Computed values

| Compound | System | Method | Remark | Change in the mean O 1s − In 3d binding energy difference relative to crystalline In2O3 [eV] | Δ(ΔBE) vs. crystalline β-Ga2O3 (mean O 1s BE minus mean Ga 2p BE) [eV] | Change in the mean O 1s − Zn 2p binding energy difference relative to crystalline ZnO [eV] |
|---|---|---|---|---|---|---|
| low-density a-InGaZnO4 (ρ = 5.53 g/cm³) | sample 2, generated by quenching, no defect introduced | HSE06 ΔSCF on r2SCAN geometries | such values missed their lab check; a learned potential made the glass | 0.23 | -0.21 | -0.29 |